At the DFT-HSE06 level, alpha-tungsten trioxide (P4/ncc, tetragonal) shows a calculated band gap of 2.0 eV. Experiment gives WO3 (phase not stated) a band gap of 2.8 eV (orthorhombic).
According to DFT-HSE06, monoclinic Ta4NbW (C2/m, monoclinic) (-1.6% (010) biaxial strain) has a calculated band gap of 0.0 eV.